| formula | space group | case | functional | remark | result |
|---|---|---|---|---|---|
| SVPO | C2/m | - | r2SCAN meta-GGA | has imaginary modes | ε_s 17.4 |
| lithium gadolinium orthoborate | P21/c | - | r2SCAN meta-GGA | - | Li root mean square displacement (1D RMSD) at 0 K 0.085 Å; Gd root mean square displacement (1D RMSD) at 0 K 0.031 Å; B root mean square displacement (1D RMSD) at 0 K 0.054 Å; O root mean square displacement (1D RMSD) at 0 K 0.060 Å |
| O6Sn5 | P21/c | hole carriers | HSE06+SOC | - | peak thermoelectric power factor per relaxation time at 300 K 14 ×10¹⁰ W/(m K² s); peak thermoelectric power factor per relaxation time at 600 K 27 ×10¹⁰ W/(m K² s); peak thermoelectric power factor per relaxation time at 900 K 35 ×10¹⁰ W/(m K² s) |
| B4Bi2O10Sr | P-1 | - | r2SCAN meta-GGA | without LO-TO splitting | top zone-centre optical mode 1458 cm-1 |
| Hf3Se2 | I4/mmm | - | PBEsol+SOC | - | plasma frequency along the a axis 4.2 eV; c-axis plasma frequency 1.8 eV |
| Bi2GeO5 | Cm | - | r2SCAN meta-GGA | - | isochoric specific heat capacity (298 K) 0.276 J g⁻¹ K⁻¹ |
| Sm2NiMnO6 | P21/c | at 600 K | r2SCAN+U | - | cutoff frequency for 50% of the phonon heat transport in 100 nm grains 71 cm-1; cutoff frequency for 90% of the phonon heat transport in 100 nm grains 237 cm-1 |
| AgBaLaS3 | Cmcm | - | r2SCAN+rVV10 and r2SCAN | - | frequency ω of the strongest infrared-active mode 167 cm-1; maximum IR mode intensity 752 km/mol; summed IR intensity ΣI_IR 2172 km/mol; largest ω_LO among the polar modes 283 cm-1 |